First-principles data

## monoclinic Pb2 S3 [No. 12]
r2SCAN+rVV10 results
mean distance from the Pb site to its 6 nearest neighbours: 2.967 Å

## monoclinic O8 Pb1 Si1 Sn2 [No. 12]
r2SCAN results
mean distance from the Pb site to its 6 nearest neighbours: 2.160 Å

## monoclinic Pb2 S2 Se4 Te1 [No. 5]
r2SCAN+rVV10 results
mean distance from the Pb site to its 6 nearest neighbours: 2.932 Å

## monoclinic I6 Mg2 Pb1 [No. 12]
r2SCAN+rVV10 results
mean distance from the Pb site to its 6 nearest neighbours: 3.200 Å

## monoclinic Pb1 Sn1 Te4 Zn2 [No. 12]
r2SCAN results
mean distance from the Pb site to its 6 nearest neighbours: 3.204 Å

## monoclinic O8 Pb2 Si1 Sn1 [No. 10]
HSE06 results
mean distance from the Pb site to its 6 nearest neighbours: 2.135 Å

## Ba2CaPbTe4 [P2/m]
r2SCAN results
mean distance from the Pb site to its 6 nearest neighbours: 3.308 Å

## monoclinic Cu2 O4 Pb1 Zn1 [No. 12]
r2SCAN results
mean distance from the Pb site to its 6 nearest neighbours: 2.211 Å

## MgPb2HgTe4 [P2/m]
PBEsol results
mean distance from the Pb site to its 6 nearest neighbours: 3.200 Å